Computed values

amorphous InGaZnO4 (cooled at 3 K/ps), Ga atom (bonded to 4 O; 3.48 Å from the defect) at an O vacancy holding one H (charge -1; as H on metal; the missing O was bonded to 3 Ga; nearest metals Ga at 1.9 Å, Ga at 2.4 Å, Ga at 2.5 Å, Ga at 2.7 Å and Zn at 3.4 Å) / LAK on r2SCAN geometries (remark: such values missed their lab check; a learned potential made the glass; it may ionize in a larger cell; metals trap two of the electrons, and in HSE06 such forms are almost never as stable as charge +1) / gallium-71 quadrupolar coupling C_Q: 20.8 MHz